Simulation summary

Formula  System  Theory  Remark  ¹⁷O quadrupole coupling constant (C_Q) [MHz]
melt-quenched amorphous InGaZnO4 (quench rate 270 K/ps)  O atom (bonded to 1 In, 2 Ga and 1 Zn; to 1 In, 1 Ga and 1 Zn without the defect; 2.75 Å from the defect) at an O vacancy holding two H (charge +2; as one H on metal and a hydroxyl; the missing O was bonded to 1 In, 1 Ga and 2 Zn; nearest metals Ga at 1.8 Å, Zn at 2.1 Å, In at 2.3 Å, Zn at 2.5 Å and Zn at 3.3 Å)  HSE06 on r2SCAN geometries  such values missed their lab check; a learned potential made the glass  3.29